MnSr<sub>2</sub>IF<sub>5</sub> (C2/m, No. 12), element: Mn
functional: r2SCAN+U+V (U and V by linear response)
E<sub>g</sub> (r2SCAN+U+V): 4.87 eV

FeOCl (Pmmn), element: Fe
functional: r2SCAN+U+V (U and V by linear response)
E<sub>g</sub> (r2SCAN+U+V): 2.98 eV
expt.: band gap 1.9 eV